Simulation summary

r2SCAN ΔSCF on r2SCAN+rVV10 geometries gives an N atom (in NH2; bonded to 2 H, and to 2 Ni of the surface) of the adsorbed product of the step NH3 → NH2* + H* (NH3 dissociates at a bond to H) on pristine nickel (111) substrate (coverage 1.20 per nm²) (remark: the product may have lower forms) a BE(N 1s) relative to the Fermi edge with single-line experimental calibration of 397.73 eV.
r2SCAN+rVV10 predicts that a freestanding (101)-oriented tetragonal Hf0.5Zr0.5O2 (P42/nmc) thin film with a thickness of 6 cation layers (indexed on a 3.6 × 3.6 × 5.2 Å cell, Hf and Zr in alternate planes, bare, doped with 2 Sm for Hf and 1 O vacancy per 45 Å² cell, dopants in the second cation layer) (remark: not checked against measurements) has a mean change on doping in the bond vectors of cation layer 1, counted from the face near the dopants of 0.52 Å, a mean change on doping in the bond vectors of cation layer 2, counted from the face near the dopants of 0.36 Å, a mean change on doping in the bond vectors of cation layer 3, counted from the face near the dopants of 0.14 Å, a mean change on doping in the bond vectors of cation layer 4, counted from the face near the dopants of 0.07 Å, a mean change on doping in the bond vectors of cation layer 5, counted from the face near the dopants of 0.04 Å and a mean change on doping in the bond vectors of cation layer 6, counted from the face near the dopants of 0.04 Å.
r2SCAN ΔSCF on r2SCAN+rVV10 geometries predicts that a surface Cu atom (bonded to 9 Cu, and to 2 C of the adsorbate; 0.2 Å above the adsorbate-free surface's top heavy atom) beside intact adsorbed tricarbonyl(1,3-cyclohexadiene)ruthenium on bare Cu(111) (coverage 1.14 per nm²) (remark: its lab check passed, but had no case like this; partly dissociated, with a bond stretched by over 18%; at best metastable, as a reacted form is lower) has a BE(Cu 2p3/2) relative to the Fermi edge with single-line experimental calibration of 932.65 eV, a ΔBE(Cu 2p3/2) vs. the substrate peak of -0.15 eV, an initial-state contribution to the Cu 2p3/2 core-level shift relative to the substrate peak of -0.19 eV and a Cu 2p3/2 final-state shift vs. the substrate line of 0.04 eV.
HSE06 on r2SCAN geometries gives an O atom (bonded to 2 In and 2 Zn; 3.44 Å from the defect) at an O vacancy holding two H (charge +2; as one H on metal and a hydroxyl; the missing O was bonded to 4 In; nearest metals In at 1.9 Å, In at 2.0 Å, In at 2.4 Å, In at 2.6 Å and In at 3.3 Å) in non-crystalline In-Zn oxide of metal composition In:Zn = 2:1 (remark: such values missed their lab check; a learned potential made the glass; includes a lasting rearrangement of the glass) a ¹⁷O quadrupolar coupling constant C_Q of 1.94 MHz.
r2SCAN on HSE06 geometries predicts that Sc on Hf's site next to Sr on Hf's site in HfZrO4 in Pc (polar orthorhombic phase, Hf and Zr in alternate (001) planes, charge 0, spin 1/2, about C1 symmetry, nucleus: Sr with 8 O at 2.32 to 3.12 Å, part of the defect, 2.32 Å from the atom with the most spin) (remark: a lower, rearranged state exists) has a ⁸⁷Sr QCC (eQV_zz/h) of 56.1 MHz and a net unpaired spin inside the atomic Voronoi polyhedron of 0.021 electrons.
rev-vdW-DF2//r2SCAN+rVV10 predicts that the reaction F* + BF2* → BF3 (ligand's removal by a reducing agent's fragment; following BF3 → BF2* + F*; the grafted B is bonded to one Al of the surface) on uncovered Al(111) surface (1.10 nm² cell) (remark: not checked against measurements) has an activation energy of 0.05 eV and a reverse activation energy from the adsorbed products of 0.05 eV.
r2SCAN+rVV10 gives a short-circuited W(110)/Hf0.5Zr0.5O2(001)/W(110) capacitor with a polar Pca2_1 film (8 cation planes thick, ordered alloy, bcc W strained to fit the film, abrupt single-domain model, polarization counted from cubic fluorite, with Pt in place of the metal of the electrode's first plane at its top interface, polarized away from the top interface, planes counted from the interface that the polarization points away from) (remark: not checked against measurements; an electrode reconstructed) a layer-resolved density of states at E_F for cation layer 7 of 0.0085 per eV per cation and a layer-resolved density of states at E_F for cation layer 8 of 0.22 per eV per cation.
RPBE//rev-vdW-DF2 predicts that the reaction C6H6* → cyclo[CCHCHCHCHCH]* + H* on Si-terminated Mo3Si(110) precovered with 17.7 Si per nm² (1.35 nm² cell) (remark: the search may have missed a lower arrangement of the layer; the reactant is unbound in this method, so this means little) has an activation energy from the adsorbed reactant of 0.91 eV.
ωB97M-V/C-PCM//B3LYP-D4 gives the aqueous cleavage of the Si-O bond of Si(C2H5)(CH3)2-OSiH3 (a cluster model of a silylated oxide or low-k film) by HF with H3O⁺ (3 further explicit waters, etchant at 1 mol/L, its parts already together, direct path with no adduct) (remark: this method missed its lab check) a Gibbs free energy of the reactant complex relative to the separated reactants at 25 °C of 34.7 kJ mol⁻¹, a Gibbs free energy of the transition state (Si–F formation, Si–O cleavage, 3 H transfers) relative to the separated reactants at 25 °C of 81.2 kJ mol⁻¹ and a G_rel of the product complex (25 °C, reference: infinitely separated reactants) of 12.0 kJ mol⁻¹.
r2SCAN meta-GGA gives the N_P–V_P center in cubic gallium monophosphide (charge -1, atom: P with 4 Ga at 2.34 to 2.44 Å, 3.8 Å from the defect) a P Bader charge q (ground state) of -0.81 e and a shift in the QTAIM atomic charge of P from its value in the defect-free crystal of -0.01 e.
r2SCAN+rVV10 gives the band of the bend of SiH bonded to three Si (2 modes per cell) at the reacting site after the step Si2H6(g) → Si2H5* + H* (at the two atoms of one dimer (bare Si and bare Si)) on clean Si(001)-2×1 (2.4 nm² cell) (remark: not checked against measurements; the product may have lower forms) a per-cell infrared absorption intensity for light polarized normal to the surface of 0.2 km/mol.
HSE06 ΔSCF on r2SCAN+rVV10 geometries gives a C atom (bonded to 2 H and C, and to Hf of the surface) of intact adsorbed C2H4 on surface-fluorinated monoclinic HfO2(001) bearing 7.6 bridging fluorine atoms per square nanometer (coverage 0.95 per nm²) (remark: not checked against measurements; one of several forms of this termination; the surface is metastable, as it has a lower form) a C 1s CLS vs. the C site with 2 H and one C as bonded neighbors in gas-phase C2H4 of -0.22 eV.
binary-encounter-Bethe (BEB) theory on G0W0 levels//ωB97X-D3(BJ) predicts that gaseous GaBr2 (name: gallium dibromide) (remark: not checked against measurements) has an electron ionization (EI) cross-section peak energy of 62 eV.
RPBE//rev-vdW-DF2 gives the N2O* → NO* + N* reaction on toluene-precovered (1.1 toluene/nm²) Mo(110) (1.75 nm² cell) (remark: the clean surface's cell may differ in width; the clean surface's value is doubtful) a transition-state energy relative to that on the clean surface, both referenced to the gas phase of -0.09 eV.
LAK on r2SCAN geometries predicts that a Zn atom (bonded to 5 O; 2.94 Å from the defect) at an O vacancy holding one H (charge +1; as H on metal; the missing O was bonded to 2 In and 2 Ga; nearest metals In at 2.1 Å, Ga at 2.2 Å, Ga at 2.4 Å, In at 2.5 Å and Zn at 2.9 Å) in a-In–Ga–Zn–O with cation ratio In:Ga:Zn = 2:3:1 (remark: such values missed their lab check; a learned potential made the glass; the sign means little, as η is near 1) has a ⁶⁷Zn C_Q of 10.3 MHz.
HSE06 on r2SCAN geometries predicts that an In atom (bonded to 6 O at 2.11 to 2.39 Å) in a-In–Ga–Zn–O with cation ratio In:Ga:Zn = 1:1:2 (defect-free, quenched sample 7) (remark: such values missed their lab check, which had only other elements; a learned potential made the glass) has an indium-115 quadrupolar coupling C_Q of -136 MHz.
G0W0@ωB97X-D3(BJ)//ωB97X-D3(BJ) gives gaseous GeClBr3 (name: tribromochlorogermane) (remark: not checked against measurements) a BE of occupied level 7 (levels counted from the highest, degeneracies grouped) of 24.8 eV and a BE of occupied level 8 (levels counted from the highest, degeneracies grouped) of 26.2 eV.
DFT (PBEsol) gives the band of the Si-O stretch of OH bonded to Si (the higher in wavenumber of 2 such; one mode per cell) at the reacting site before the step Al-O-H* + Hf(NMe2)4 → Al-O-Hf(NMe2)3* + HNMe2 (earlier: AlMe3 monomer binds at O-H and loses Me as CH4, then H2O replaces the grafted group's Me with OH, releasing CH4 (twice)) on alpha-cristobalite SiO2 (101) surface carrying 4.9 × 10¹⁴ single silanols/cm² (1.6 nm² cell) an average length of the stretching bonds of 1.619 Å.
HSE06 hybrid DFT gives the Al_Si–O_i center in 4H-carborundum in P63mc (in its lowest form at each charge) (remark: not checked against measurements) a change in defect formation energy at -1.5% volumetric strain under hydrostatic deformation, charge state +1, Fermi level at the VBM of 277 meV, a change in defect formation energy at +1.5% volumetric strain under hydrostatic deformation, charge state +1, Fermi level at the VBM of -269 meV, a formation energy at -2% (001) biaxial strain relative to the unstrained crystal, charge state +1, Fermi level at the valence band maximum of 632 meV, a formation energy at +2% (001) biaxial strain relative to the unstrained crystal, charge state +1, Fermi level at the valence band maximum of -492 meV, a strain-induced shift in formation energy for the lowest-energy defect orientation, uniaxial stress along [100], -1% strain, q = +1, E_F = E_VBM of 145 meV and a strain-induced shift in formation energy for the lowest-energy defect orientation, uniaxial stress along [100], +1% strain, q = +1, E_F = E_VBM of -101 meV.
harmonic transition-state theory on optB88-vdW//rev-vdW-DF2 gives CH3CH2OH* → CH3CH2O* + H* on Ru(0001) precovered with 2.9 PF3/nm² (1.02 nm² cell) (remark: the same calculation in rev-vdW-DF2 missed its lab check on clean surfaces' barriers) a log10 of the forward rate coefficient in s⁻¹ at 200 °C of 6.3, a log10 of the forward rate coefficient in s⁻¹ at 300 °C of 7.5, a log10 of the forward rate coefficient in s⁻¹ at 400 °C of 8.4 and a 300 °C reverse rate constant per site at unit coverages, log10(k/s⁻¹) of 2.3.
TASK gives interstitial C near the interface of amorphous Al2O3 on amorphous InGaZn4O7 (0.1 Å into the amorphous Al2O3 from interface 2, bonded to 2 O + 1 Zn at charge +3, bonded to 1 Ga + 1 O + 1 Zn at charge 0) (remark: one site in one model; includes a wider rearrangement of the stack; the defect moves or rebonds away from this site; the same calculation in HSE06 missed its lab check) a U_eff = E(q+1) + E(q−1) − 2E(q) at q = +2 of 3.79 eV and a U_eff = E(q+1) + E(q−1) − 2E(q) at q = +1 of -1.53 eV.
r2SCAN+rVV10 predicts that a short-circuited ZrB2(0001)/HfO2(001)/ZrB2(0001) capacitor with a polar Pca2_1 film and Zr-terminated electrodes (8 cation planes thick, AlB2-type ZrB2 strained to fit the film, abrupt single-domain model, polarization counted from cubic fluorite, at the interface that the polarization points toward) (remark: not checked against measurements; the film reconstructed here) has a number of contacts per unit area between film O and electrode Zr atoms of 22.9 per nm², a shortest O(film)–Zr(electrode) distance of 2.16 Å, a mean separation of film O and electrode Zr atoms in contact across the interface of 2.37 Å, a number of contacts per unit area between film Hf and electrode Zr atoms of 28.0 per nm², a shortest Hf(film)–Zr(electrode) distance of 3.08 Å and a mean separation of film Hf and electrode Zr atoms in contact across the interface of 3.49 Å.
r2SCAN meta-GGA predicts that one impact of a neutral 15 eV Ar atom on adsorbate-free TiN(100) (incident along the normal, aimed at a point 0.1 Å from the middle of the widest gap between the top atoms, on a line that passes 1.40 Å from N at the top and 1.58 Å from N at the top, slab at 0 K, at the moment of the greatest force on the projectile) (remark: not checked against measurements; one trajectory, not a mean) has an E_pot − E_pot(slab at rest, projectile at ∞) of 9.40 eV.
HSE06 hybrid DFT gives a Pd_Ga center in beta-gallia (charge 0, spin 1/2, on the Ga site with 6 O at a mean 2.00 Å, about C1 symmetry, nucleus: O with 2 Ga at 1.83 to 1.84 Å and 1 Pd at 2.00 Å, 2.0 Å from the atom with the most spin) a ¹⁷O HFC principal value A_ii (lowest in magnitude) of -11.4 MHz, a ¹⁷O HFC principal value A_ii (second largest in magnitude) of -11.6 MHz, a ¹⁷O HFC principal value A_ii (greatest in magnitude) of -16.8 MHz and a core contribution to the ¹⁷O Fermi contact term of 0.49 MHz.